DFT results

Compound	Space group	Case	Functional	Remark	Average electron effective mass [m0]	experimental value
NaBiTi<sub>2</sub>O<sub>6</sub>	P4mm	+0.5% biaxial strain parallel to (001)	LDA	doubtful	0.78	-
Sc2AgCuCl8	P-4	+4.5% biaxial strain in the (110) plane	PBE	-	1.21	-
LaScAl2O6	Imm2	-	PBE	-	1.74	-
ordered Ge<sub>0.5</sub>Si<sub>2.5</sub>N<sub>4</sub>	R-3m	pressurized to 6 GPa	AM05	-	0.33	-
Sc4GaN5	R-3m	-	PBE	-	0.31	-
SiO<sub>2</sub>	Ama2	+1% biaxial strain parallel to (100)	PBEsol	-	0.56	SiO2 (amorphous): electron mass 0.5 m_e (film, tunnelling effective mass, thermally grown thin oxide, Fowler-Nordheim tunnelling)
ordered W<sub>0.5</sub>Mo<sub>0.5</sub>SeTe	P3m1	-	PBEsol	-	0.45	-
ordered Sn<sub>0.1</sub>Si<sub>0.4</sub>Ge<sub>0.5</sub>	I-4	uniaxial strain ∥ [001]: -0.5%	PBEsol	doubtful	0.26	-
CsKTeCl<sub>6</sub>	F-43m	-	PBE	-	0.67	-
Mo4SSe7	Pm	-1.2% uniaxial strain along [100]	rev-vdW-DF2	doubtful	0.58	-
ordered MoSe<sub>1.5</sub>Te<sub>0.5</sub>	P3m1	+0.75% biaxial strain parallel to (0001)	LDA	-	0.52	-
cubic perovskite YAlO<sub>3</sub>	-	pressurized to 2.5 GPa	r²SCAN	-	0.47	-
ordered Mg<sub>0.5</sub>Cd<sub>0.5</sub>Te	P3m1	+0.75% biaxial strain parallel to (0001)	PBE+SOC	-	0.11	-
8H-ZnS	P6<sub>3</sub>mc	(0001) biaxial strain, ε<sub>∥</sub> = +1.6%, ε<sub>⊥</sub> = 0	r²SCAN	-	0.19	unstrained ZnS (phase not stated): electron mass 0.28 m_e (300 K)
YAl<sub>4</sub>N<sub>5</sub>	I4/m	-	r²SCAN	-	0.40	-
BiBr	C2/m	-	rev-vdW-DF2	-	0.18	-